First-principles data

compound	symmetry	system	functional	average volume per atom [A^3/atom]
TiCuB	Cmcm	-2.25% biaxial strain in the (001) plane	GGA-PBEsol	10.3
CoNi2CuAl4	Pmmm, #47	-	HSE	11.9
Ga2Al2B2Sb3P3	C2, #5	-	GGA-PBEsol	20.6
RaPbSe2	R-3m, #166	-	SOGGA	32.8
Sr2BiNbO6	C2/m, #12	-	MACE-MPA-0 (machine-learned potential)	15.4
Pb3ZnSTe3	Amm2, #38	-	GGA-PBEsol	30.9
Au2Ag3	R-3m, #166	-	EAM (force field)	16.8
Cs2NaInI4	P2/m, #10	-	PET-OMat-S+D3(BJ) (machine-learned potential)	46.0